DFT results

Compound & Symmetry & System & Theory & Remark & Result \\
\hline
ordered Pt$_2$Ge$_{0.5}$Si$_{0.5}$ & P$\bar{6}$m2 & - & DFT (r2SCAN) & - & density 15.89 g/cm³; mean distance to the nearest neighbour 2.523 Å; lattice constant a 4.107 Å; lattice constant c 6.305 Å; mean distance from the Pt site to its first shell of neighbours 2.839 Å \\
HfTiCu$_2$Ge$_2$ & Cmmm & - & DFT (PBE) & - & density of states within about 0.4 eV of the Fermi level 0.379 states/eV per atom; energy relative to the I4mm order 0.355 meV/atom \\
Sn2FeH6 & Fm-3m & on the lattice of Pb2FeH6 & DFT (PBE) & - & mean distance to the nearest neighbour 1.847 Å; mean distance from the Sn site to its 12 nearest neighbours 2.628 Å \\
PtPd$_2$NiSi$_4$ & Pm & - & DFT (PBE) & - & lattice constant a 5.544 Å; lattice constant b 3.485 Å; lattice constant c 5.986 Å; density 8.314 g/cm³; mean distance to the nearest neighbour 2.396 Å; β of the conventional cell 90.28 ° \\
PdTe$_2$ & P$\bar{3}$m1 & -1% biaxial strain in the (0001) plane & DFT (PBEsol) & - & strain normal to the (0001) plane 1.189 % \\
K2Sn2AsSb & P3m1 & -1% uniaxial strain along [1-100] & DFT (LDA) & doubtful: the gap is so narrow that the bands may be inverted & hole mass (harmonic mean over directions) 0.308 m_e \\
Dy$_6$Fe$_6$As$_{12}$P$_5$ & I$\bar{4}$3m & - & DFT (PBE) & - & volume 19 Å³ per atom \\
Co$_3$Pt$_2$Cu$_3$ & P4mm & +3.6% shear strain between [001] and [110] & DFT (LDA) & - & density of states within about 0.2 eV of the Fermi level 0.910 states/eV per atom; spin polarisation near the Fermi level -51.78 %; largest spin moment on one atom 1.644 μB \\